Computed values

- LuRh3B2 in P6/mmm, No. 191, averaged over orientations, single crystal with fully diffuse surfaces: r²SCAN + a Boltzmann size-effect model (remark: not checked against measurements; its bulk resistivity comes from a calculation that missed its lab check) electrical resistivity as a 5 nm thin film at 295 K 94.7 μΩ cm, electrical resistivity as a 10 nm thin film at 295 K 79.3 μΩ cm, electrical resistivity as a 20 nm thin film at 295 K 71.5 μΩ cm, electrical resistivity as a 50 nm thin film at 295 K 67.1 μΩ cm
- isolated neutral V–Sb diatomic system, lowest electronic state found, relative to the separate atoms: scalar-relativistic MP2 (remark: not checked against measurements; less sure, as one determinant describes the pair poorly) pair potential V(r) at r = 2.4 Å -0.929 eV
- the gas-phase dissociative ionization e⁻ + Ni(CO)(N2) → Ni(CO) + N2⁺ + 2 e⁻: B2GP-PLYP-D3(BJ)//ωB97X-D3(BJ) (remark: not checked against measurements) thermochemical threshold at 0 K 16.86 eV
- wurtzite aluminum nitride in P63mc, No. 186, nickel interstitial (Ni_i), neutral: hybrid DFT (HSE06) Ni–N distance to the 3 nearest N neighbors 1.94 Å, Ni–N stretching force constant for the 3 nearest N neighbors 9.0 eV/Å², Ni–Al distance to the 3 nearest Al neighbors 2.17 Å, Ni–Al stretching force constant for the 3 nearest Al neighbors 8.4 eV/Å², d(Ni–Al) for the 4th–6th nearest Al atoms 2.38 Å, Ni–Al stretching force constant for the 4th to 6th nearest Al atoms 3.5 eV/Å²
- bare W(110), MoOF4 adsorbed on a full inhibitor layer of acetylacetone (enol) (bound by Hacac → C5H7O2* + ½ H2; 2.7 per nm²), less one molecule per cell,, 1.48 nm² cell: optB88-vdW//r²SCAN+rVV10 (remark: not checked against measurements; its electronic state is in doubt) molecular adsorption energy, E(surface + molecule) − E(surface) − E(molecule) -4.08 eV
- an O vacancy near the interface of amorphous HfO2 on amorphous InGa3Zn2O8, 4.1 Å into the amorphous InGa3Zn2O8 from interface 1, at a site bonded to 1 Ga + 2 In: hybrid DFT (HSE06) (remark: one site in one model) net spin polarization N↑ − N↓ in charge state +1 1 μ_B, shortest In–In internuclear distance across the vacancy with defect charge q = +1 3.61 Å, highest Hirshfeld atomic spin density, on In, q = +1 0.27 μ_B
- CCHCHCHCC* on Ir(111): r²SCAN+rVV10//rev-vdW-DF2 (remark: the same calculation in rev-vdW-DF2 missed its lab check) formation energy (reference species: CH4(g), H2(g)) 6.93 eV
- P at the coincidence-site-lattice (CSL) interface of Cu(111) and trigonal Ta2N(0001) with Ta termination, one solute atom per 0.72 nm², matched at 13:9 surface cells, rotated by 13.9°, Ta2N strained by -1.2% and -1.2%: DFT (r2SCAN) (remark: this method missed its lab check; an idealized interface, with no sites tried inside the Ta2N; the conductor would break within itself first) solute-induced change in the work of separation per solute atom in the Rice-Wang model, solute on the Cu side after fracture (negative = embrittling) -0.08 eV, change in ideal work of separation per area, solute remaining on the Cu surface -0.02 J m⁻²
- the reaction MoNCl4* + H* → MoNCl3* + HCl* on Mo/N-terminated β-Mo2N(001): RPBE//rev-vdW-DF2 (remark: the saddle is only one stage's, and another may be higher; DFT didn't follow the whole path; the saddle is mainly another motion than the bond's breaking) barrier height from the separately adsorbed reactants 3.01 eV
- In-Ga-Zn oxide (amorphous, 2:1:1 metal atomic ratio), Zn atom (bonded to 4 O; 3.89 Å from the defect) at an O vacancy (charge +2; the missing O was bonded to 3 In and 1 Zn; nearest metals In at 2.1 Å, In at 2.4 Å, Zn at 2.5 Å, In at 2.8 Å and Zn at 3.1 Å): HSE06 on r²SCAN geometries (remark: such values missed their lab check; a learned potential made the glass; includes a lasting rearrangement of the glass; the sign means little, as η is near 1) ⁶⁷Zn quadrupole coupling constant (C_Q) -43.7 MHz
- (111) surface of silicon with every outermost atom terminated by a single hydrogen atom, etch step (*Si)3Si• + CH3F(g) → (*Si)3SiF + CH3(g) (the dangling bond taking F from CH3F), 1.15 nm² cell: r²SCAN+rVV10 μ_⊥(TS) − μ_⊥(initial surface) per cell, positive toward the vacuum 0.38 e Å, TS Hirshfeld charge (reacting Si atom) 0.08 e, TS Hirshfeld charge (reacting C atom) -0.01 e, TS Hirshfeld charge (reacting F atom) -0.12 e, change in perpendicular dipole moment per cell from the starting surface to the end of the step (positive towards the vacuum, any evolved gas removed) -0.12 e Å
- quartz (silica) in P3221, No. 154, pair made of phosphorus replacing silicon and a native oxygen interstitial (P_Si–O_i), charge +1, atom: P with 4 O at 1.52 to 1.58 Å, part of the defect: HSE06 ΔSCF on r²SCAN geometries (remark: such values missed their lab check, which had only other elements) P 2p BE shift referenced to the phosphorus-on-silicon defect with charge +1 -0.14 eV
- gaseous SiMe3(OAc), name: (acetato)trimethylsilane: ωB97M-V//ωB97X-D3(BJ) (remark: not checked against measurements; the ion is at best metastable) EA (adiabatic) -0.94 eV, E(neutral) − E(anion) at the anion's equilibrium geometry 1.21 eV
- decomposition of adsorbed SiHN(C(CH3)(NCH3))(CH3) to adsorbed SiN(C(CH3)(NCH3))(CH3) and adsorbed H over Co(0001): harmonic transition-state theory on rev-vdW-DF2 (remark: this method missed its lab check on barriers) log10(k_f/s⁻¹) at 200 °C 10.1, log10(k_f/s⁻¹) at 300 °C 10.6, log10(k_f/s⁻¹) at 400 °C 10.9, log₁₀(k_−1/s⁻¹), reverse step, per site with θ = 1 for each reacting adsorbate, T = 300 °C 8.4
- titanium monosilicide (TiSi) in Pnma, No. 62, (111) face, outer planes as cut: Si/Si/Ti/Si at depths of 0.0/0.3/1.0/1.1 Å, axes: 6.5 × 3.6 × 5.0 Å: r²SCAN+rVV10//rev-vdW-DF2 (remark: not checked against measurements) γ_surf (at mid-range chemical potentials) 2.12 J m⁻²
- clean (100) surface of TiN, reaction acetone → C3H6O* (in which its C bonds to the surface's N), 1.16 nm² cell, gas at 10 Pa: transition-state theory on rev-vdW-DF2//r²SCAN+rVV10 (remark: this method missed its lab check on sticking probabilities; the product can fall back, so it assumes a further step that takes 1 s; with estimated vibrations) log10 of the net rate per site in s⁻¹ at 150 °C, ignoring competing reactions -5.9, log10 of the net rate per site in s⁻¹ at 250 °C, ignoring competing reactions -7.5, log10 of the net rate per site in s⁻¹ at 350 °C, ignoring competing reactions -8.5, log10 of the net rate per site in s⁻¹ at 450 °C, ignoring competing reactions -9.2
- gas-phase dissociative electron attachment e⁻ + ZrMe3 → ZrMe2 + CH3⁻: PBE0-D3(BJ)//ωB97X-D3(BJ) (remark: not checked against measurements; a ground state's spin is unsure) thermochemical threshold at 0 K 3.17 eV
- clean α-Al2O3(0001) surface, surface O atom (bonded to 3 Al, and to Mo of the adsorbate; 0.2 Å below the adsorbate-free surface's top heavy atom) beside the adsorbed product of the step MoF6 → MoF5* + F*, coverage 0.73 per nm²: r²SCAN+rVV10 (remark: the product may have lower forms) shortest O–Al bond length 1.83 Å, O-Al bond length (max) 1.99 Å, O–Mo(ads) bond length 2.04 Å
- B33 ZrPd, r2SCAN structure, axes a < c < b: r²SCAN+SOC (remark: the lattice has imaginary phonons at 295 K in one or more functionals) v_F (Fermi-surface average) 4.52 ×10⁵ m/s
- native copper oxide modeled as Cu2O(100) with 5.6 bridging OH nm⁻², reaction WF6 → WF5* + F* (with one of the surface's OH pulled off it and onto the W in the product's settled form, so that the unit has no bond to the surface), 1.43 nm² cell, gas at 10 Pa: transition-state theory on r²SCAN+rVV10 (remark: this method missed its lab check on sticking probabilities; a lower path may exist; with estimated vibrations) log10(A / s⁻¹) for the reaction from the adsorbed state at 250 °C 12.9, log10 of the surface reaction rate constant relative to the adsorbed state, k in s⁻¹, T = 250 °C 6.6
- MgAu2Ga in P63/mmc, No. 194: DFT-PBEsol (remark: not checked against measurements) electron-phonon coupling strength λ 0.296, λ_tr along the a axis 0.298, transport electron-phonon coupling constant λ_tr along c 0.295, logarithmically averaged phonon energy ħω_log 10.3 meV
- defect-free O site near the all-amorphous interface of HfO2 on In3GaZn2O8, 5.5 Å into the amorphous HfO2 from interface 1, total charge +1, reaction: O-H → H on another O, sought towards the channel's middle: HISS (remark: one path at one site in one model; not checked against measurements) activation energy of the forward reaction 0.38 eV
- polar orthorhombic ZrO2 (space group 29) with cation-site Pr at 6.25% and compensating O vacancies on 1.56% of the O sublattice, stress-free, one quasi-random Zr30Pr2O63 cell, single domain, axis 1 the long one and 3 along the polarization as counted from fluorite: hybrid DFT (HSE06) (remark: not checked against measurements) stiffness tensor element c11 318 GPa, stiffness tensor element c22 372 GPa, stiffness tensor element c33 372 GPa, stiffness tensor element c23 123 GPa, stiffness tensor element c13 96 GPa, stiffness tensor element c12 124 GPa
- HfZrO4 in Pc, Cu on Hf's site, net spin 4 μB at charge +1 and 3 μB at charge 0: HISS (remark: one charge is never the lowest (negative U); the same atoms are lower as another defect; the spin is unsure; the host itself traps this carrier about as well; this method missed its lab check) donor level (+/0) above E_v 1.05 eV, donor level (+/0) below E_c 5.45 eV
- 4-layer stack of BN in Ab Bc Cb Ba stacking, sites lettered from the bottom, anions in capitals: HSE06 on r²SCAN+rVV10 geometries (remark: not checked against measurements) calculated band gap 5.51 eV
- hydroxylated m-HfO2(-111) slab with 2.3 singly coordinated and 2.3 bridge-bonded OH groups per nm² of surface, Si atom (bonded to N and 3 C) of intact adsorbed trimethyl(pyrrolidino)silane, coverage 0.76 per nm²: r²SCAN ΔSCF on r²SCAN+rVV10 geometries (remark: not checked against measurements) core-level Si 2p3/2 binding-energy shift (relative to Si bonded to N and 3 C in gaseous SiMe3(NC4H8)) 0.21 eV, initial-state part of the Si 2p3/2 shift (relative to Si bonded to N and 3 C in gaseous SiMe3(NC4H8)) 1.25 eV, final-state (screening) part of the Si 2p3/2 shift (relative to Si bonded to N and 3 C in gaseous SiMe3(NC4H8)) -1.04 eV
- Ru(10-15) with adsorbed cyclo-C(C)CCHCHCHCH: rev-vdW-DF2 shortest C–Ru bond length between adsorbate and surface 1.98 Å, maximum C-C bond length within the adsorbate 1.48 Å
- N/RhSi(011) with Si termination (MnP-type, b < a < c setting), 1.58 nm² cell: rev-vdW-DF2 (remark: not checked against measurements; the surface itself rearranges) integral formation energy per adsorbate at 10.1 nm⁻², referred to gaseous N2 0.50 eV
- cubic diamond (carbon), native carbon interstitial (C_i), in its lowest form at each charge: DFT (r2SCAN) (remark: the spin is unsure) lowest eigenvalue of the elastic dipole tensor in charge state 0 (positive for lattice expansion) 15.9 eV, middle principal value of the elastic dipole tensor P_ij at q = 0 (positive = expands the crystal) 15.9 eV, P_1 in the 0 charge state (elastic dipole principal values ordered P_1 ≥ P_2 ≥ P_3, positive for dilatation of the crystal) 59.7 eV
- Ti(0001) with 0.8 Br/nm² on the terrace, etch step *TiBr2 + *Br → TiBr3(g) (the Ti is an adatom, and takes Br from the terrace), 1.19 nm² cell: rev-vdW-DF2//r²SCAN+rVV10 (remark: not checked against measurements; its electronic state is in doubt; other bonds change too; r2SCAN+rVV10's magnetism here may be an artefact) barrier height 0.23 eV, reverse barrier from the adsorbed products 0.02 eV
- 2H-tungsten diselenide, antimony replacing tungsten (Sb_W): G0W0@r²SCAN + r²SCAN+rVV10 relaxation energies (remark: a charge may not be stable; not converged with the cell's size; not checked against measurements) double acceptor level (-/2-) above E_v 1.37 eV
- single Cl-for-O substitution in an amorphous oxide with cation composition In:Ga:Zn = 4:2:3, at an O site originally bonded to Zn at 2.08 Å, In at 2.11 Å, In at 2.18 Å, In at 2.21 Å: DFT (r2SCAN) (remark: a learned potential made the glass; not checked against measurements; one site in one model) reaction energy E_r for occupying the vacant O site from ½Cl2 (charge state going from 0 to +1, electron chemical potential at the CBM, negative if downhill) -1.75 eV, reaction energy E_r for occupying the vacant O site from ½Cl2 (charge state going from +2 to +1, electron chemical potential at the CBM, negative if downhill) -1.25 eV